Calculated properties

crystal & symmetry & case & theory & remark & result \\
\hline
SbAuF6 & P-1 & chlorine incorporated on the fluorine sublattice (site 2 of 3), 1 out of 24 & GGA-PBEsol & - & average nearest-neighbor distance at the 2-coordinate dopant site 2.331 angstrom; change in average atomic volume 2.259 % \\
ScZn2BiO6 & R3 & gold incorporated on the zinc sublattice (site 2 of 2), 1 out of 8 & vdW-DF-cx & - & total magnetic moment per cell 1 Bohr magnetons; highest spin moment of any atom 0.453 Bohr magnetons \\
A15 V3Au & Pm-3n & - & optB88-vdW & - & density of states within about 0.4 eV of the Fermi energy 1.421 states/eV per atom \\
SrMg2Ag2Sn2 & R-3m & - & HSE & doubtful: it includes the strain energy of another functional's geometry & formation energy from the elements -0.39 eV per atom \\